{"compound": "Al₀.₂₅Ga₀.₇₅N(0001) with an overlayer of Al₂O₃", "system": "N vacancy (charge 0; spin moment 1 μB; 4.0 Å into the Al0.25Ga0.75N from the interface at the Ga face (0001) of Al0.25Ga0.75N; nearest its centre are Ga at 1.9 Å, Al at 1.9 Å and Ga at 2.0 Å) in a stack", "method": "PBEsol on HSE06 geometries", "remark": "atoms' shifts narrowly missed their lab check; one small model of the interface; the glass has partly ordered", "Ga 2p ΔBE due to the defect (initial state, single atom, r = 1.9 Å from the defect centre) [eV]": 0.18, "Al 2p ΔBE due to the defect (initial state, single atom, r = 1.9 Å from the defect centre) [eV]": 0.66, "Ga 2p ΔBE due to the defect (initial state, single atom, r = 2.0 Å from the defect centre) [eV]": 0.05, "Al 2p ΔBE due to the defect (initial state, single atom, r = 2.0 Å from the defect centre) [eV]": 0.54, "N 1s ΔBE due to the defect (initial state, single atom, r = 3.0 Å from the defect centre) [eV]": 0.23, "initial-state N 1s chemical shift caused by the defect, mean over 2 atoms at d = 3.1 Å from the defect's centre, the 3rd highest of 3 groups there [eV]": 0.06}